We ran transition-state theory on optB88-vdW//r2SCAN+rVV10 on the reaction O-H* + benzaldehyde → O-(benzaldehyde·H)* on a-Al<sub>2</sub>O<sub>3</sub> (7.2 OH/nm²) (supercell area 1.11 nm², p<sub>gas</sub> = 10 Pa) (remark: r2SCAN+rVV10 missed its lab check on sticking probabilities; a higher saddle may lie on the way; no saddle was found; one patch of a glass that a learned potential made; other bonds change too; the path is probably at a poor site; the slab has a lower form) and found that its log10 of the forward rate per site in s⁻¹, ignoring the reverse reaction (250 °C) is 4.3.